[r²SCAN] HfTi2O, (100) surface slab, thickness: approx. 9 Å, indexing: ordered cell, substitution: Mo for outermost Ti: density of electronic states g(E) within roughly 0.2 eV on either side of the Fermi level = 0.640 states/eV per atom
[r²SCAN] Mg2La2Sb2N (001) surface (I4/mmm, no. 139), 8.0 Å slab: density of electronic states g(E) within roughly 0.2 eV on either side of the Fermi level = 0.325 states/eV per atom
[r²SCAN] NbMo3 (110) surface (Fm-3m, no. 225), 6.7 Å slab: density of electronic states g(E) within roughly 0.2 eV on either side of the Fermi level = 1.097 states/eV per atom
[DFT-LDA] Pt3Pd7 (100) surface (C2/m, no. 12), 13.7 Å slab: density of electronic states g(E) within roughly 0.2 eV on either side of the Fermi level = 2.054 states/eV per atom
[r2SCAN+SOC] PdZn3 (I4/mmm), (100) surface, 9.2 Å film: density of electronic states g(E) within roughly 0.2 eV on either side of the Fermi level = 0.307 states/eV per atom
[r²SCAN] Hf4CuP (P4/mcc), (101) surface, 6.0 Å film: density of electronic states g(E) within roughly 0.2 eV on either side of the Fermi level = 0.973 states/eV per atom
[HSE] Mg4La2PtPd (010) surface (Amm2, no. 38), 8.5 Å slab: density of electronic states g(E) within roughly 0.2 eV on either side of the Fermi level = 0.616 states/eV per atom
[GGA-PBEsol] Nb2WMo6 (C2/m): density of electronic states g(E) within roughly 0.2 eV on either side of the Fermi level = 0.524 states/eV per atom